GeF2 (P4_12_12); DFT-PBEsol; calculated density 3.848 g/cm³; nearest-neighbor distance averaged over all atoms 1.892 angstrom; lattice parameter along the a axis 4.913 angstrom; c lattice constant 7.910 angstrom; mean Ge–neighbor distance (4 nearest neighbors) 2.059 angstrom; vs experimental value: GeF2 (orthorhombic, P212121): density 3.64 g/cm³ (298 K)
PtNiSi2 (Pmc2_1), (010) facet, 17.6 Å film; optB88-vdW; WF 4.69 eV
InGaNAs (R3m), (11-20) facet, 7.4 Å film; PET-MAD-S 1.6 (machine-learned potential); surface energy σ -0.06 J m⁻²
fluorite CdF2 (Fm-3m); DFT (LDA); calculated band-gap energy 3.03 eV; vs experimental value: band gap 8.0 eV (approximate)
NaLiTi4O8 (F-43m); SevenNet-l3i5 (machine-learned potential); incompressibility 127 GPa
1T-PtSe2, atomically thin sheet, 3 layers; PBE+D3(BJ); N(EF) 0.158 states/eV per atom
MgCd2Zn3O6 (Cm); DFT-PBE; hole eff. mass (directional harmonic avg.) 0.400 m0
HfTa3WC5 (Imm2); PET-MAD-S 1.6 (machine-learned potential); highest Gamma-point phonon wavenumber of the calculated cell 633.9 cm⁻¹
AgTaS3 (Pnma); PET-OMat-S+D3(BJ) (machine-learned potential); formation energy -0.72 eV/atom
SnGeO4 (Cmmm), (010) facet, 6.6 Å film; DFT-PBEsol; surface energy σ 0.98 J m⁻²
Pt3Pd2 (C2/m), (100) facet, 4.0 Å film; DFT-PBEsol; surface energy σ 1.89 J m⁻²
BiCuSeO (P4/nmm), (100) facet, 3.9 Å film; PW91 (remark: doubtful: it includes the strain energy of another functional's geometry); surface energy σ 0.35 J m⁻²
C15 ZrZn2 (Fd-3m), neutral Zn vacancy, 24-atom cell, Zn-rich; DFT-PBE; formation enthalpy 1.77 eV
CaMgTi4O8 (Amm2); DFT-PBE; calculated density 4.353 g/cm³; nearest-neighbor distance averaged over all atoms 2.053 angstrom; lattice parameter along the a axis 10.09 angstrom; unit-cell edge length b 2.982 angstrom; c lattice constant 9.729 angstrom; mean Ca–neighbor distance (6 nearest neighbors) 2.350 angstrom
CoFe (Cmmm), (010) facet, 15.9 Å film; DFT-PBEsol; nearest-neighbor distance averaged over all atoms 2.398 angstrom; vertical distance between the film's topmost and bottommost nuclei 14.04 angstrom; closest atom–atom distance 2.349 angstrom
SnSiO4 (Cmmm), (010) facet, 9.7 Å film; DFT-r2SCAN; electron affinity χ 5.29 eV
WMoS3Te (P3m1), neutral vacant Te site (Va_Te), 24-atom cell; HSE06@PBE; calculated largest spacing between adjacent energy levels near the Fermi level 0.778 eV; calculated energy separation between the highest filled and lowest empty states 0.778 eV
GeHfSiN4 (P2_1/m); DFT-HSE06; calculated band-gap energy 3.42 eV
TiRuO4 (P-42_1m), neutral antisite Ti on the Ru sublattice (Ti_Ru), 24-atom cell; WC; DOS near EF (about ±0.4 eV) 0.431 states/eV per atom
Sb2Te3 (Immm), (100) surface, 8.6 Å film; DFT-PBEsol (remark: doubtful: the cells may differ in a second way, such as a distortion that only some of them made, so their differences needn't come from the stated change); DOS near EF (about ±0.2 eV) 0.442 states/eV per atom
GeSi3 (Pmn21), (010) surface, 7.8 Å film, hydrogen-capped; HSE06@PBE; calculated band-gap energy 1.83 eV
GeSiO4 (I4_1md), (110) facet, 4.3 Å film; DFT-HSE06; calculated Eg^dir 5.016 eV
SnBiSbS4, neutral antisite Bi on the Sb sublattice (Bi_Sb) in a sheet, 28-atom cell; LAK (remark: doubtful); electron affinity χ 4.85 eV
SnSiGeC (Pmm2); DFT-PBE (remark: doubtful: the cell and its end members may not have kept one structure); energy of mixing ΔE_mix (reference states: SnSiGe2 and SnSiC2, both in space group P-4m2) 211.8 meV/atom
MgAg3 (I4/mmm), (100) facet, 4.1 Å film; DFT-r2SCAN; WF 4.08 eV
Ti4CN (I-4m2), (100) facet, 6.2 Å film; PET-OMAD-S (machine-learned potential); surface energy σ 1.95 J m⁻²
CdAs (Pbca), (001) facet, 8.2 Å film; HSE06@PBE; calculated band-gap energy 1.18 eV
BaS (P6_3/mmc), (11-20) facet, 6.6 Å film; HSE06@PBE; electron affinity χ 1.96 eV; vs experimental value: BaS (cubic, Fm-3m): electron affinity 0.84 eV (800 K)
Ca2Si (Fm-3m), (111) surface, 16.6 Å film; r2SCAN+D3(BJ); electron affinity χ 2.04 eV
SnGeTe2 (P4/mmm), (110) facet, 15.3 Å film; DFT-HSE06 (remark: doubtful: the step to a band edge, which was taken from another method's bands, may not hold here); ionization potential (IP) 4.21 eV
Cs8Mg4Sb3AsI4 (P1); DFT (LDA); formation energy -0.93 eV/atom
GaTe, atomically thin sheet; DFT-PBEsol; electron affinity χ 3.54 eV